DFT results

bare NiSi(010), in the setting Pnma, whose b is the shortest axis, surface Si atom (bonded to 4 Ni and Si, and to Si of the adsorbate; 0.1 Å above the adsorbate-free surface's top heavy atom) beside reacted Si2Cl6 (split into Cl4Si2 (on Ni and Si) and 2 × Cl (on Si)), coverage 0.89 per nm² | r²SCAN+rVV10 (remark: the thin slab distorts; the surface is metastable, as it has a lower form; other products may be lower) | minimum Si–Ni bond length 2.27 angstrom | length of the longest silicon–nickel bond 2.37 angstrom | length of the Si–Si bond 2.53 angstrom | length of the Si–Si bond to the adsorbate 2.36 angstrom